interstitial O near the orthorhombic Hf$_{0.5}$Zr$_{0.5}$O$_2$(100)/amorphous SiO$_2$ interface, in a-SiO$_2$, 1.2 Å from interface 1, nearest neighbours 1 O + 1 Si (q = +2) and 1 Hf + 1 Si (q = -2); TASK (remark: one site in one model; one charge is only metastable; includes a wider rearrangement of the stack; the defect moves or rebonds away from this site; its depth differs with its charge; the same calculation in HSE06 missed its lab check); transition level above valence band of orthorhombic Hf0.5Zr0.5O2 (+2/+1): -0.76 eV